DFT results

Er substituting for Th in Mg2Th in Fd-3m (1 in 8) was studied in DFT-PBEsol (remark: doubtful), where its density of states within about 0.4 eV of the Fermi energy equals 1.166 states/eV per atom.
Within BLYP, Ir on the Cu site in orthorhombic lanthanum cuprate (1 in 4) is found to have a density of states within about 0.4 eV of the Fermi energy of 0.141 states/eV per atom.
SnTi2NbS8 in C2 was studied in r2SCAN+D3(BJ), where its density of states within about 0.4 eV of the Fermi energy equals 0.325 states/eV per atom.
A neutral Zn vacancy defect in ZnHf2C in R-3m (28-atom cell) was studied in r2SCAN+SOC, where its density of states within about 0.4 eV of the Fermi energy equals 0.389 states/eV per atom.
A neutral Sn vacancy defect (7-fold site) in Sn7Ni3 in Im-3m (40-atom cell) was studied in rev-vdW-DF2 (remark: doubtful), where its density of states within about 0.4 eV of the Fermi energy equals 0.559 states/eV per atom.
Within optPBE-vdW, NbW2TiSe8 in P-6m2 is found to have a density of states within about 0.4 eV of the Fermi energy of 0.379 states/eV per atom.
A neutral In vacancy (site 6 of 6) in In3N2P in P3m1 (36-atom cell) was studied in TM, where its density of states within about 0.4 eV of the Fermi energy equals 0.339 states/eV per atom.
Within HSE12, Ge substituting for Ni in L10 NiFe in P4/mmm (25% Ge) is found to have a density of states within about 0.4 eV of the Fermi energy of 0.328 states/eV per atom, a spin polarisation in the vicinity of the Fermi level of -38.84 %, a total spin magnetic moment of the cell of 13.89 μ_B and a maximum local spin moment of 3.246 μ_B.
Within DFT-PBEsol, a neutral Ni vacancy defect (site 1 of 2) in CuNi2Co in I-4m2 (36-atom cell) is found to have a density of states within about 0.4 eV of the Fermi energy of 1.208 states/eV per atom, a spin polarisation in the vicinity of the Fermi level of -66.03 %, a total spin magnetic moment of the cell of 24.92 μ_B and a maximum local spin moment of 1.735 μ_B.
Ga substituting for Si (site 5 of 6) in Ti3VSi8 in C2 (1 in 24) was studied in BEEF-vdW, where its density of states within about 0.4 eV of the Fermi energy equals 0.366 states/eV per atom.
La6CN2O3 in C2/m was studied in SCAN+rVV10, where its density of states within about 0.4 eV of the Fermi energy equals 0.238 states/eV per atom.
Within DFT (r2SCAN), Pb on the Bi site in A15 BiNb3 (1 in 8) is found to have a density of states within about 0.4 eV of the Fermi energy of 0.702 states/eV per atom.
I on the Se site in TiSe (titanium monoselenide) in P-6m2 (1 in 18) was studied in r2SCAN+D3(BJ)-ATM, where its density of states within about 0.4 eV of the Fermi energy equals 0.391 states/eV per atom.
N on the C site (site 6 of 6) in Ge3Si5C6 in P1 (1 in 12) was studied in DFT (r2SCAN), where its density of states within about 0.4 eV of the Fermi energy equals 0.086 states/eV per atom.
BiSnAg4 in F-43m was studied in optB88-vdW, where its density of states within about 0.4 eV of the Fermi energy equals 0.332 states/eV per atom.
Within DFT (r2SCAN), RhCo3Ag2 in P1 is found to have a density of states within about 0.4 eV of the Fermi energy of 0.735 states/eV per atom, a spin polarisation in the vicinity of the Fermi level of -59.10 % and a maximum local spin moment of 2.117 μ_B.